When the 108 O atoms in amorphous In2O3 (defect-free, quenched sample 7) is calculated with r2SCAN with semicore states (remark: such values missed their lab check; a learned potential made the glass), the absolute oxygen-17 quadrupolar coupling C_Q averaged over all oxygen atoms is 3.16 MHz, the ⟨abs(C_Q)⟩ of ¹⁷O over the 44 sites with 3 metal–O bonds each is 4.47 MHz and the ⟨abs(C_Q)⟩ of ¹⁷O over the 64 sites with 4 metal–O bonds each is 2.26 MHz.